When the rutile magnesium fluoride(1 0 1) surface (d_slab = 12.8 Å) is calculated with r2SCAN+D4, the ionisation energy is 8.8 eV.